Compound & Symmetry & System & Theory & Remark & Formation energy from the elements [eV/atom] \\
\hline
PbCu₂BeSe₄ & Aem2 & - & mBEEF & doubtful: it includes the strain energy of another functional's geometry & -0.3 \\
Ga4Sb3N & Pm-3m & - & BEEF-vdW & - & 0.5 \\
B2SbAs & Cm & Cm order with 44% unlike pairs & WC & doubtful: it includes the strain energy of another functional's geometry & 0.2 \\
Pd₄Pt₃Ge₄ & P3m1 & - & AM05 & doubtful: it includes the strain energy of another functional's geometry & -0.3 \\